Calculated properties

amorphous In-Ga-Zn oxide (In:Ga:Zn = 1:1:2), Zn atom (bonded to 4 O; 2.95 Å from the defect) at an O vacancy with one H 2.4 Å away (charge -1; as H on metal; the missing O was bonded to 1 In, 1 Ga and 2 Zn; the metals nearest to the vacant site are Zn at 1.5 Å, Zn at 1.6 Å, In at 2.0 Å, Ga at 3.0 Å and Ga at 3.6 Å) | HSE06 on r²SCAN geometries (remark: such values missed their lab check; a learned potential made the glass; it may ionize in a larger cell; metals trap two of the electrons, and in HSE06 such forms are almost never as stable as charge +1; includes a lasting rearrangement of the glass) | C_Q (e²qQ/h) of ⁶⁷Zn 22.8 MHz
amorphous In-Ga-Zn oxide (In:Ga:Zn = 1:1:4), Zn atom (bonded to 4 O at 1.89 to 2.35 Å), defect-free, quenched sample 6 | r²SCAN with semicore states (remark: such values missed their lab check; a learned potential made the glass) | C_Q (e²qQ/h) of ⁶⁷Zn 35.9 MHz
amorphous Ga-Zn oxide (Ga:Zn = 2:1), Zn atom (bonded to 5 O; 3.75 Å from the defect) at an O vacancy (charge +2; the missing O was bonded to 3 Ga and 1 Zn; nearest metals Ga at 2.4 Å, Ga at 2.4 Å, Ga at 2.5 Å, Zn at 2.7 Å and Zn at 3.0 Å) | HSE06 on r²SCAN geometries (remark: such values missed their lab check; a learned potential made the glass; includes a lasting rearrangement of the glass; the sign means little, as η is near 1) | C_Q (e²qQ/h) of ⁶⁷Zn -24.6 MHz
a-InZnO (In:Zn = 1:1), Zn atom (bonded to 4 O at 1.92 to 2.06 Å), defect-free, quenched sample 7 | LAK on r²SCAN geometries (remark: such values missed their lab check; a learned potential made the glass) | C_Q (e²qQ/h) of ⁶⁷Zn 21.7 MHz
amorphous In-Ga-Zn oxide (In:Ga:Zn = 3:1:1), Zn atom (bonded to 4 O; 2.71 Å from the defect) at interstitial H (charge -1; as a hydroxyl; nearest metals Zn at 2.5 Å, Ga at 2.7 Å, In at 2.7 Å, Zn at 2.7 Å and In at 2.9 Å) | HSE06 on r²SCAN geometries (remark: such values missed their lab check; a learned potential made the glass; it may ionize in a larger cell; metals trap two of the electrons, and in HSE06 such forms are almost never as stable as charge +1) | C_Q (e²qQ/h) of ⁶⁷Zn 20.2 MHz
a-InZnO (In:Zn = 1:5), Zn atom (bonded to 4 O at 1.91 to 2.05 Å), defect-free, quenched sample 5 | r²SCAN with semicore states (remark: such values missed their lab check; a learned potential made the glass) | C_Q (e²qQ/h) of ⁶⁷Zn 29.2 MHz
a-GaZnO (Ga:Zn = 1:5), Zn atom (bonded to 4 O at 1.93 to 2.26 Å), defect-free, quenched sample 7 | LAK on r²SCAN geometries (remark: such values missed their lab check; a learned potential made the glass) | C_Q (e²qQ/h) of ⁶⁷Zn 34.7 MHz
a-InZnO (In:Zn = 1:3), Zn atom (bonded to 3 O; to 4 O without the defect; 2.30 Å from the defect) at an O vacancy (charge +2; the missing O was bonded to 1 In and 4 Zn; nearest metals Zn at 2.0 Å, Zn at 2.1 Å, Zn at 2.3 Å, In at 2.4 Å and Zn at 3.0 Å) | r2SCAN (remark: such values missed their lab check; a learned potential made the glass; includes a lasting rearrangement of the glass) | C_Q (e²qQ/h) of ⁶⁷Zn 49.7 MHz | asymmetry parameter of the nuclear quadrupole interaction 0.42
amorphous phase of In-Ga-Zn-O with 2:1:2 cation stoichiometry, Zn atom (bonded to 4 O; 3.24 Å from the defect) at interstitial H (charge -1; as H on metal; nearest metals Zn at 1.7 Å, Ga at 2.0 Å, Zn at 2.0 Å, Ga at 3.1 Å and Zn at 3.2 Å) | LAK on r²SCAN geometries (remark: such values missed their lab check; a learned potential made the glass; usually not the lowest form at this charge) | C_Q (e²qQ/h) of ⁶⁷Zn -18.6 MHz
a-GaZnO (Ga:Zn = 1:1), Zn atom (bonded to 4 O; 2.44 Å from the defect) at interstitial H (charge +1; as a hydroxyl; nearest metals Zn at 2.4 Å, Zn at 2.4 Å, Zn at 2.6 Å, Ga at 2.7 Å and Zn at 2.7 Å) | r2SCAN (remark: such values missed their lab check; a learned potential made the glass; includes a lasting rearrangement of the glass) | C_Q (e²qQ/h) of ⁶⁷Zn 16.3 MHz | asymmetry parameter of the nuclear quadrupole interaction 0.62
a-GaZnO (Ga:Zn = 1:2), Zn atom (bonded to 4 O; 3.20 Å from the defect) at an O vacancy holding one H (charge +1; as H on metal; the missing O was bonded to 2 Ga and 1 Zn; nearest metals Ga at 2.1 Å, Zn at 2.3 Å, Ga at 2.4 Å, Ga at 3.0 Å and Zn at 3.2 Å) | LAK on r²SCAN geometries (remark: such values missed their lab check; a learned potential made the glass; includes a lasting rearrangement of the glass) | C_Q (e²qQ/h) of ⁶⁷Zn -11.5 MHz
amorphous phase of In-Ga-Zn-O with 2:1:3 cation stoichiometry, Zn atom (bonded to 4 O; 3.95 Å from the defect) at an O vacancy holding one H (charge +1; as H on metal; the missing O was bonded to 3 In; nearest metals In at 2.1 Å, In at 2.2 Å, In at 2.6 Å, Ga at 2.7 Å and Ga at 3.2 Å) | r2SCAN (remark: such values missed their lab check; a learned potential made the glass) | C_Q (e²qQ/h) of ⁶⁷Zn 12.5 MHz | asymmetry parameter of the nuclear quadrupole interaction 0.36
a-InZnO (In:Zn = 1:2), Zn atom (bonded to 4 O at 1.96 to 1.99 Å), defect-free, quenched sample 5 | LAK on r²SCAN geometries (remark: such values missed their lab check; a learned potential made the glass) | C_Q (e²qQ/h) of ⁶⁷Zn 13.7 MHz
amorphous phase of In-Ga-Zn-O with 1:3:2 cation stoichiometry, Zn atom (bonded to 4 O; 2.44 Å from the defect) at interstitial H (charge +1; as a hydroxyl; nearest metals Ga at 2.3 Å, Zn at 2.4 Å, Zn at 2.4 Å, Ga at 2.7 Å and Zn at 2.7 Å) | HSE06 on r²SCAN geometries (remark: such values missed their lab check; a learned potential made the glass) | C_Q (e²qQ/h) of ⁶⁷Zn -25.7 MHz
a-InZnO (In:Zn = 2:1), Zn atom (bonded to 4 O at 1.90 to 2.02 Å) (the higher in coupling of 2 such), defect-free, quenched sample 8 | LAK on r²SCAN geometries (remark: such values missed their lab check; a learned potential made the glass) | C_Q (e²qQ/h) of ⁶⁷Zn 21.3 MHz
amorphous In-Ga-Zn oxide (In:Ga:Zn = 1:3:6), Zn atom (bonded to 4 O; 3.50 Å from the defect) at an O vacancy (charge +2; the missing O was bonded to 1 Ga and 2 Zn; nearest metals Zn at 2.3 Å, Zn at 2.4 Å, Ga at 2.5 Å, Zn at 2.9 Å and Ga at 3.0 Å) | LAK on r²SCAN geometries (remark: such values missed their lab check; a learned potential made the glass) | C_Q (e²qQ/h) of ⁶⁷Zn 28.2 MHz